Ga4BPAs4 (Imm2), -1% biaxial strain in the (100) plane by PET-OMAD-S (machine-learned potential) => energy relative to the unstrained cell 2.176 meV/atom, mean in-plane stress, positive in tension -1.723 GPa
Fe₈Co₄PbGe₃ (P4̄3m, cubic) by AM05 => density of states within about 0.4 eV of the Fermi level 0.812 states/eV per atom, spin polarisation near the Fermi level -23.33 %, largest spin moment on one atom 2.711 μB